Calculated properties

formula & space group & system & method & remark & defect formation enthalpy ΔH$_{f}$ [eV] \\
\hline
Hf2Se3Te & P3m1 & neutral Se vacancy (site 3 of 3), 24-atom cell, from the pure elements & SevenNet-l3i5 (machine-learned potential) & doubtful: it includes the strain energy of another functional's geometry & 3.2 \\
WHf$_{4}$C$_{5}$ & No. 166 & neutral missing hafnium atom ($\mathrm{v_{Hf}}$) (site 1 of 2), 30-atom cell, chemical potentials of the pure elements & SevenNet-l3i5 (machine-learned potential) & - & 7.0 \\
LaSi$_{2}$NbO$_{8}$ & No. 119 & neutral missing silicon atom ($\mathrm{v_{Si}}$) (site 2 of 2), 36-atom cell, chemical potentials of the pure elements & DFT-PBE & doubtful: it includes the strain energy of another functional's geometry & 8.7 \\
SnSi3 & P-4m2 & neutral Si vacancy (next to 2 Si and 2 Sn), 32-atom cell, Si-rich & DFT-PBEsol & - & 2.1 \\
In$_{2}$GaAlAs$_{4}$ & Pmm2, orthorhombic & In$_{Al}^{0}$, supercell size: 32 atoms, reference: pure elements & DFT (LDA) & doubtful: it includes the strain energy of another functional's geometry & 0.3 \\
ordered Si$_{0.5}$Ge$_{0.5}$ & No. 40 & neutral missing germanium atom ($\mathrm{v_{Ge}}$) (next to 1 Ge and 3 Si), 32-atom simulation cell, Ge-rich chemical potentials & DFT (LDA) & doubtful: a label or description may not fit the structure that was computed & 2.7 \\
Sn$_{3}$HfO$_{8}$ & No. 21 & neutral hafnium self-interstitial ($\mathrm{Hf_{i}}$), 36-atom cell, chemical potentials of the pure elements & PET-OMat-S+D3(BJ) (machine-learned potential) & - & -0.1 \\
TiSiC2 & P3m1 & neutral C-on-Si antisite (site 2 of 4), 48-atom cell, from the pure elements & DFT-PBE & - & 4.2 \\
BiSbS$_{3}$ & No. 8 & neutral missing antimony atom ($\mathrm{v_{Sb}}$) (5-fold site), 30-atom cell, chemical potentials of the pure elements & DFT (LDA) & doubtful: it includes the strain energy of another functional's geometry & 1.9 \\
InZnScO$_{4}$ & No. 160 & neutral indium antisite on the scandium site ($\mathrm{In_{Sc}}$), +3% biaxial (0001) strain, 28-atom supercell, elemental reference states & SevenNet-l3i5 (machine-learned potential) & - & 4.8 \\
In3GaP4 & P-43m & neutral He interstitial, 32-atom cell, from the pure elements & DFT (r2SCAN) & - & 0.7 \\
AuHf$_{2}$ & No. 139 & neutral missing hafnium atom ($\mathrm{v_{Hf}}$), in-plane strain: -0.75% biaxial, plane: (001), cell size: 27 atoms, μ_Hf at the Hf-rich limit & DFT (r2SCAN) & - & 3.5 \\
Ni3Zn2Al & P4/mmm & neutral Zn-on-Al antisite, 24-atom cell, from the pure elements & DFT (LDA) & doubtful: it includes the strain energy of another functional's geometry & 0.9 \\
luzonite Al$_{0.25}$Ga$_{0.75}$As & No. 215 & neutral interstitial hydrogen atom ($\mathrm{H_{i}}$), 64-atom cell, chemical potentials of the pure elements & PET-OMat-S (machine-learned potential) & - & 1.1 \\
AlGa$_{2}$N$_{3}$ & No. 186 & neutral interstitial fluorine atom ($\mathrm{F_{i}}$), 36-atom cell, chemical potentials of the pure elements & DFT-PBE & - & 0.6 \\
fluorite-type CuAl$_{2}$ & - & neutral interstitial carbon atom ($\mathrm{C_{i}}$), 24-atom simulation cell, Al-rich chemical potentials & PET-OMat-S (machine-learned potential) & - & 2.5 \\